Calculations on mercuric cyanamide in #14 with r2SCAN+rVV10 and r2SCAN yield a position of the strongest infrared absorption band of 2101 cm^-1, an intensity of the strongest IR band of 3255 km/mol, an infrared intensity sum of 4092 km/mol and a highest polar LO phonon frequency of 2204 cm^-1.

With r2SCAN+U, we obtain for Li2CrF6 in #14 a ΔE_hull of 0.0 meV/atom and a density ρ of 3.25 g/cc.

With DFT-r2SCAN, we obtain for YCuZnP2 in P3m1 (remark: signs depend on the cell's orientation) a piezoelectric modulus d15 of 11.8 pC/N, a piezoelectric modulus d22 of -0.4 pC/N, a piezoelectric modulus d31 of 0.1 pC/N and a piezoelectric modulus d33 of -0.3 pC/N.

Calculations on TaMnFeGe in F-43m with DFT-r2SCAN (remark: signs depend on the cell's orientation) yield a second-order nonlinear coefficient d14 of -16.0 pm/V.

With r2SCAN+rVV10 and r2SCAN, we obtain for Ba2ZnTe2F2 in #115 a single-crystal elastic constant C11 of 93.0 GPa, a single-crystal elastic constant C12 of 24.4 GPa, a single-crystal elastic constant C13 of 37.4 GPa, a single-crystal elastic constant C33 of 50.1 GPa, a single-crystal elastic constant C44 of 33.3 GPa and a single-crystal elastic constant C66 of 24.4 GPa.

With HSE06 + SOC, we obtain for free holes in La3BiO3 in #12 a 300 K Seebeck coefficient when doped to 1e+18 carriers per cubic centimeter of 474 μV/K, a 300 K Seebeck coefficient when doped to 1e+19 carriers per cubic centimeter of 282 μV/K, a 300 K Seebeck coefficient when doped to 1e+20 carriers per cubic centimeter of 128 μV/K and a 300 K Seebeck coefficient when doped to 1e+21 carriers per cubic centimeter of 35 μV/K.

With HSE06 + SOC, we obtain for holes in C6H5NO7PbS in P-1 a 600 K Seebeck coefficient when doped to 1e+18 carriers per cubic centimeter of 691 μV/K, a 600 K Seebeck coefficient when doped to 1e+19 carriers per cubic centimeter of 492 μV/K, a 600 K Seebeck coefficient when doped to 1e+20 carriers per cubic centimeter of 294 μV/K and a 600 K Seebeck coefficient when doped to 1e+21 carriers per cubic centimeter of 94 μV/K.

Calculations on electron transport in Ag2HgGeSe3S in #8 with r2SCAN + SOC (remark: The undoped crystal's own electrons and holes change the coefficient by 10 μV/K or more up to 10¹⁸ per cm³ at 600 K and up to 10¹⁹ at 900 K, and the second set's often at heavier doping and lower temperature too. Those values hang on the gap, and on giving electrons and holes the same relaxation time. r2SCAN usually makes a gap too narrow. HSE06 gives these bands a gap of 0.82 eV) yield a 300 K Seebeck coefficient when doped to 1e+18 carriers per cubic centimeter of -213 μV/K, a 300 K Seebeck coefficient when doped to 1e+19 carriers per cubic centimeter of -76 μV/K and a 300 K Seebeck coefficient when doped to 1e+20 carriers per cubic centimeter of -26 μV/K.

Calculations on Ag2BeSnS4 in #121 with r2SCAN + SOC (remark: The undoped crystal's own electrons and holes change the coefficient by 10 μV/K or more up to 10¹⁹ per cm³ at 900 K, and the second set's often at heavier doping and lower temperature too. Those values, of which some even have their sign reversed, hang on the gap, and on giving electrons and holes the same relaxation time. r2SCAN usually makes a gap too narrow. HSE06 gives these bands a gap of 1.45 eV) yield an intrinsic electrical conductivity divided by the relaxation time at 600 K of 0.0033 ×10¹⁸ per Ω m s and an intrinsic electrical conductivity divided by the relaxation time at 900 K of 0.078 ×10¹⁸ per Ω m s.

With r2SCAN + SOC, we obtain for holes in Sr3SbBO3 in P63/mmc a 900 K Seebeck coefficient when doped to 1e+18 carriers per cubic centimeter of 807 μV/K, a 900 K Seebeck coefficient when doped to 1e+19 carriers per cubic centimeter of 609 μV/K, a 900 K Seebeck coefficient when doped to 1e+20 carriers per cubic centimeter of 412 μV/K and a 900 K Seebeck coefficient when doped to 1e+21 carriers per cubic centimeter of 222 μV/K.

Calculations on La2BiNiO6 in #14 with r2SCAN+U yield a vibrational Helmholtz free energy at 50 K of 47 meV/atom, a vibrational Helmholtz free energy at 100 K of 44 meV/atom, a vibrational Helmholtz free energy at 200 K of 31 meV/atom, a vibrational Helmholtz free energy at 298 K of 8 meV/atom, a vibrational Helmholtz free energy at 600 K of -101 meV/atom and a vibrational Helmholtz free energy at 1000 K of -303 meV/atom.

Calculations on Ca2CdAs2 in #36 with HSE06 + SOC yield a thermopower S (undoped, T = 900 K) of -396 μV/K.